DFT results

rhombohedral SnPbSi4CGe5 [R3] was studied in r2SCAN meta-GGA, where its E_form equals 0.30 eV/atom.